First-principles data

Task: estimate the PBE result for ordered Ga0.875Al0.125N [Cm] (-1% uniaxial strain along [010]).
Answer: mh* (harmonic average over directions) 0.466 mₑ, ΔE vs. the undeformed cell 1.070 meV atom⁻¹ and axial stress under uniaxial loading (tensile positive) -2.864 GPa

Experimentally, GaN (P63mc) has a hole mass of 0.6 m_e (300 K).
Q: What does LDA give for wurtzite GaN [P63mc]?
A: The mh* (harmonic average over directions) is 0.419 mₑ.

Task: estimate the SCAN result for Bi2PbTiO6 [Pmm2] (remark: doubtful).
Answer: mh* (harmonic average over directions) 1.114 mₑ

Task: estimate the r²SCAN result for NaCuH2S2 [Pccm] (remark: doubtful).
Answer: mh* (harmonic average over directions) 1.617 mₑ